Calculated properties

crystal	symmetry	case	theory	remark	specific surface energy [J m-2]
Ir3Cu4Al3	P2/m, no. 10	(100) slab, 11.3 Å film	r2SCAN+SOC	doubtful: it includes the strain energy of another functional's geometry	1.9
Bi2OSF2	Pmc21, no. 26	(110) slab, 3.4 Å film	DFT-HSE06	doubtful: it includes the strain energy of another functional's geometry	0.2
CaAg2GeF8	Cmmm	(010) surface, 7.6 Å film	DFT-HSE06	-	0.1
BaAuAgGe2	I-4m2, no. 119	(100) slab, 4.6 Å film	DFT-PBEsol	-	0.8
ordered PbS0.5Se0.25Te0.25	R-3m, no. 166	(10-10) slab, 5.0 Å film	DFT-HSE06	-	0.2
ordered W0.5Mo0.5	P4/nmm, no. 129	(100) slab, 11.1 Å film	EAM (force field)	-	2.4
CsCl-type YAl	-	(110) slab, 10.1 Å film	r2SCAN-L	-	1.1
NiSbTe	P213, no. 198	(001) slab, 12.5 Å film	DFT-HSE06	doubtful: it includes the strain energy of another functional's geometry	0.4
Cd3Zn2Se2Te3	Imm2	(100) surface, 8.7 Å film	DFT-PBEsol	-	0.3
ordered Mg0.2Hg0.4Zn0.4Se	I-4m2, no. 119	(100) slab, 4.2 Å film	r2SCAN+D4	-	0.4
MnPtCu2	I4/mmm, no. 139	(100) slab, 5.5 Å film	DFT-HSE06	doubtful: it includes the strain energy of another functional's geometry	1.6
MgZrRh	Pnma	(100) surface, 11.1 Å film	SevenNet-0 (machine-learned potential)	-	1.8
Sc4RhCu2Ga	R-3m	(10-10) surface, 4.0 Å film	DFT-r2SCAN	-	1.6
Mg4PtPdGe2	P-6m2, no. 187	(11-20) slab, 8.8 Å film	MS-B86bl	doubtful: it includes the strain energy of another functional's geometry	0.9
CaCdPH	P63mc, no. 186	(11-20) slab, 8.4 Å film	DFT-r2SCAN	-	0.7
M'-dysprosium tantalate	-	(010) slab, 5.4 Å film	DFT-PBEsol	not the ground state	0.7
TiNbMo4Ru2	R-3m, no. 166	(11-20) slab, 6.6 Å film	DFT-r2SCAN	-	2.6
BaZn2	Imma, no. 74	(110) slab, 4.2 Å film	DFT-PBEsol	-	0.6
TiPdZnAl	F-43m, no. 216	(110) slab, 6.5 Å film	DFT-HSE06	doubtful: it includes the strain energy of another functional's geometry	1.5
Au2GeBi2	P-1, no. 2	(010) slab, 6.0 Å film	DFT-PBEsol	-	0.5
ordered Mg0.5Zn0.5O	Pmma, no. 51	(100) slab, 19.1 Å film	rigid-ion Morse (force field)	-	1.1
Ca4Pt2Pd	R-3m, no. 166	(0001) slab, 7.9 Å film	sX-LDA	doubtful: it includes the strain energy of another functional's geometry	0.6
SrRu2Ge2	I4/mmm, no. 139	(100) slab, 4.3 Å film	DFT-r2SCAN	-	1.7
V2Ti2O7	P-1	(010) surface, 15.0 Å film	DFT-HSE06	doubtful: the cells may be in different spin or electronic states, so their differences needn't come from the stated change	0.6
La3AuAl3Si2	P-62m, no. 189	(10-10) slab, 18.7 Å film	MACE-MPA-0 (machine-learned potential)	-	0.9
KAgF6	R-3m	(11-20) surface, 7.7 Å film	mBEEF	doubtful: it includes the strain energy of another functional's geometry	0.1
AgBiSF2	Cmcm, no. 63	(100) slab, 7.6 Å film	HISS+SOC	doubtful: it includes the strain energy of another functional's geometry	0.1
Ru3Co2Ni	P3m1, no. 156	(11-20) slab, 3.9 Å film	DFT (LDA)	doubtful: it includes the strain energy of another functional's geometry	3.6
VPd	P4/nmm	(100) surface, 13.8 Å film	PET-OMat-S (machine-learned potential)	-	1.9
HfTa2MoC3	R3m, no. 160	(11-20) slab, 7.8 Å film	DFT-PBEsol	-	3.6
CsK2Au2	Cmc21	(100) surface, 7.7 Å film	DFT-r2SCAN	-	0.2
ScRuIn	I4mm, no. 107	(110) slab, 11.8 Å film	DFT-PBEsol	-	1.6